DFT results

A pair made of a Si-for-Hf substitution and a vacancy on the O sublattice in polar orthorhombic HfO₂ (Pca2₁) (charge -3, spin 1/2, on the O site with 3 Hf at a mean 2.10 Å, about C1 symmetry, nucleus: Si with 2 O at 1.76 to 1.79 Å and 2 Hf at 2.59 to 2.83 Å, part of the defect and with the most spin) was studied in DD-PBE0 on HSE06 geometries (remark: the electron may be partly the host's own), where its net unpaired spin inside the atomic Voronoi polyhedron equals 0.267 electrons.